| crystal | symmetry | method | remark | energy of mixing from NbMo2Ir and NbMo2Rh in the Ama2 structure [meV/atom] |
|---|---|---|---|---|
| Ir3Mo8Nb4Rh | Cm | r²SCAN+SOC | doubtful: it includes the strain energy of another functional's geometry | -0.989 |
| IrMo4Nb2Rh | Pm | BLYP | doubtful: it includes the strain energy of another functional's geometry | -1.340 |